Simulation summary

When ordered Hf$_{0.8}$Zr$_{0.2}$SSe in P3m1 is calculated with r2SCAN+D3(BJ), the CBM effective mass is 0.69 m0.

We ran TM on the Sr-Mg-In compound SrMg$_6$In$_2$ in P4/mmm and found that its volume is 25.1 Å³/atom.